Simulation summary

At the r2SCAN level, an O atom (bonded to 1 In, 1 Ga and 1 Zn; 3.39 Å from the defect) at interstitial H (charge -1; as H on metal; nearest metals Ga at 1.6 Å, Zn at 1.8 Å, Zn at 2.9 Å, Ga at 3.1 Å and Zn at 3.5 Å) in amorphous InGaZnO4 (a-InGaZnO4) (remark: such values missed their lab check; a learned potential made the glass; usually not the lowest form at this charge; includes a lasting rearrangement of the glass) shows a ¹⁷O quadrupolar coupling constant C_Q of 5.82 MHz and a η (EFG) of 0.30.